According to transition-state theory on RPBE with r2SCAN+rVV10's prefactor, a single Cu adatom on Cu(100) with a 3:1 Cu:Ag mixed surface layer (remark: not checked against measurements; the added element's arrangement is assumed) has a rate per path of hopping in the easiest direction (25 °C) of 5800 s⁻¹, a rate per path of hopping in the easiest direction (100 °C) of 360000 s⁻¹, a rate per path of hopping in the easiest direction (250 °C) of 4.1e+07 s⁻¹ and a rate per path of hopping in the easiest direction (400 °C) of 5.6e+08 s⁻¹.
According to transition-state theory on RPBE with r2SCAN+rVV10's prefactor, a single Cu adatom on Ru(0001) with Ir in a quarter of its top layer (remark: not checked against measurements; the added element's arrangement is assumed) has a rate per path of hopping in the easiest direction (25 °C) of 1e+10 s⁻¹, a rate per path of hopping in the easiest direction (100 °C) of 2.9e+10 s⁻¹ and a rate per path of hopping in the easiest direction (250 °C) of 9.9e+10 s⁻¹.
According to transition-state theory on r2SCAN+rVV10, a single Ru adatom on Mo(110) with W in a quarter of its top layer (remark: not checked against measurements; the added element's arrangement is assumed) has a rate per path of hopping in the easiest direction (25 °C) of 0.0016 s⁻¹, a rate per path of hopping in the easiest direction (100 °C) of 1.7 s⁻¹, a rate per path of hopping in the easiest direction (250 °C) of 5000 s⁻¹ and a rate per path of hopping in the easiest direction (400 °C) of 410000 s⁻¹.
At the transition-state theory on r2SCAN+rVV10 level, a single Ru adatom on one layer of pseudomorphic Ta on W(110) (remark: not checked against measurements; the added element's arrangement is assumed) shows a rate per path of hopping in the easiest direction (25 °C) of 1.2 s⁻¹, a rate per path of hopping in the easiest direction (100 °C) of 330 s⁻¹, a rate per path of hopping in the easiest direction (250 °C) of 210000 s⁻¹ and a rate per path of hopping in the easiest direction (400 °C) of 7.3e+06 s⁻¹.